Simulation summary

Compound  Space group  System  experimental value  Functional  Remark  Result
orthorhombic Be2PH  Cmcm, #63  -  -  r2SCAN+rVV10  -  ΔH_f -0.20 eV/atom
Na4Tl4Al6Si6O24BrF  R3  -  -  r²SCAN  -  mean atomic volume 16.1 Å3/atom
monoclinic FeNiGe2P6  C2, #5  temperature: 300  -  Boltzmann equation in PET-MAD, on a structure that the potential relaxed and DFT didn't  -  wave-like tunneling fraction of κ_L at 300 K from the Boltzmann transport equation with a machine learning potential 0.75 %; fraction of the scattering of heat-carrying phonons arising from four-phonon (4ph) processes at 300 K in a Boltzmann transport calculation with a machine learning interatomic potential (MLIP) 2.3 %; phonon mean free path at 50% cumulative lattice thermal conductivity at 300 K (BTE, machine-learning potential) 94.8 nm; 300 K lattice thermal conductivity (LTC) along a from the Peierls–Boltzmann equation using a machine-learned potential 16.93 W m-1 K-1; κ_L along b at 300 K (BTE, MLIP) 14.68 W m-1 K-1; κ_ph ∥ c (300 K, BTE, ML potential) 9.65 W m-1 K-1
tetragonal Hf4TaN4  I4/m, #87  -  -  r²SCAN  -  modulus of elasticity in shear 158 GPa; E 395 GPa
rhombohedral Al4B6O15  R3, #146  -  -  r²SCAN  -  ε_∞ 2.58; wavenumber of the lowest optical phonon at the Γ point 172 cm^-1; highest zone-centre phonon wavenumber with the longitudinal-optical (LO) correction 1499 cm^-1
rhombohedral tin monophosphide  R-3m, #166  -  -  r²SCAN  -  total magnetic moment per atom 0.00 μB per atom
Sc2Hf3Si3C  P63/mcm  -  -  Meep, on r2SCAN  -  wire grid polarizer contrast ratio at 365 nm 28.8 dB; transmission of the wire grid at 365 nm 66 %
monoclinic CsRbGa2TaO5(AsO4)  Pm, #6  -  -  DD-r2SCANH with spin-orbit coupling  -  calculated bandgap 6.95 eV
triclinic ordered Cs0.5Li0.5BeI1.5Br1.5  P1, #1  -  -  G0W0@r2SCAN  -  min. E_g^dir (G0W0, r2SCAN start) 6.56 eV; G₀W₀/r²SCAN gap difference E_g(direct) − E_g(fundamental) 0.00 eV
cubic thallium monotelluride  Fm-3m, #225  -  -  r2SCAN+rVV10  -  plasma energy along the a direction 6.42 eV; Drude plasma frequency for E ∥ b 6.42 eV; ω_p,c 6.42 eV; intraband plasma frequency maximised over crystal directions 6.42 eV
monoclinic La2CuScO6  P2_1/c, #14  -  -  r2SCAN+U  -  ΔH_f -3.05 eV/atom
monoclinic Ir5Ta9O30  C2, #5  -  -  r2SCANh  without LO-TO splitting  ω_max(Γ) 862 cm^-1
rhombohedral SbAs3  R3, #146  -  -  r2SCAN+rVV10  -  ρ_calc 5.59 g/cm3; cohesive energy per atom 2.95 eV/atom
InSnTaO6  P42nm  -  -  r²SCAN  -  mean atomic volume 12.2 Å3/atom
PtTe3  R-3m  -  -  r2SCAN+rVV10  -  mean atomic volume 25.7 Å3/atom
MgS  F-43m  temperature: 300, grain: 20  -  Boltzmann equation in PET-MAD, on a structure that the potential relaxed and DFT didn't  -  wave-like tunneling fraction of κ_L at 300 K from the Boltzmann transport equation with a machine learning potential 0.76 %; fraction of the scattering of heat-carrying phonons arising from four-phonon (4ph) processes at 300 K in a Boltzmann transport calculation with a machine learning interatomic potential (MLIP) 12.1 %; phonon mean free path at 50% cumulative lattice thermal conductivity at 300 K (BTE, machine-learning potential) 68.3 nm; 300 K lattice thermal conductivity (LTC) along a from the Peierls–Boltzmann equation using a machine-learned potential 47.08 W m-1 K-1; κ_L along b at 300 K (BTE, MLIP) 47.08 W m-1 K-1; κ_ph ∥ c (300 K, BTE, ML potential) 47.08 W m-1 K-1
beta-MnO2  P42/mnm  -  density 5 g/cm³ (pyrolusite (beta, rutile type), approximate value), cohesive energy 4.4716 eV per atom (tetragonal, 0 K)  r²SCAN  -  ρ_calc 5.25 g/cm3; E_hull (compound itself excluded from the hull) -98 meV per atom; cohesive energy per atom 4.98 eV/atom
monoclinic antimony(III) selenide  C2/m, #12  -  Sb2Se3 (orthorhombic, Pnma): smallest direct gap 1.17 eV (298 K)  HSE06  -  calculated direct gap E_g^dir 0.95 eV
FeO2  C2/m  -  -  r2SCAN+U  -  ΔH_f -1.24 eV/atom
monoclinic Cs4RbSiBiAs2  P2_1/m, #11  (10-1) surface plane  -  r²SCAN  -  ionization potential 1.80 eV
tetragonal silver(I) bromide  P4/nmm, #129  -  AgBr (Fm-3m): electron mass 0.29 m_e  r2SCAN+rVV10, without spin-orbit coupling, over all directions  -  electron band mass 0.23 m₀
hexagonal Re6OsIr  P-6m2, #187  wavelength: 633, thickness: 10  -  r2SCAN, from the optical spectrum  -  Drude plasma frequency 6.19 eV
hexagonal Cr3Tc2C4  P6_3/mmc, #194  (10-11) surface plane, NM calculation  -  r²SCAN  -  surface energy per unit area 3.30 J/m^2
Zr3SnO8  Pc  -  -  a calculation of effective masses (r2SCAN on HSE06's structure, without spin-orbit coupling)  -  conduction-band density of states effective mass 1.11 m₀; m*_DOS,h 3.56 m₀; average effective mass of holes 3.06 m₀; minimum energy separation to the next conduction band for states near the CBM 0.14 eV; effective electron mass m_n* in the direction of lowest mass 0.85 m₀; m*_e along the heaviest axis 2.28 m₀